DFT (r2SCAN) gives Zr4N3O in Cmmm a cell volume per atom of 12.1 Å³/atom.
DFT (r2SCAN) predicts that YLaGe3 in Cmcm has a cell volume per atom of 23.6 Å³/atom.
MACE-MPA-0 (machine-learned potential) gives ZrCu2Te3 in C2/m a cell volume per atom of 25.8 Å³/atom.
DFT (PBEsol) predicts that ullmannite-type BiIrSe has a cell volume per atom of 20.8 Å³/atom.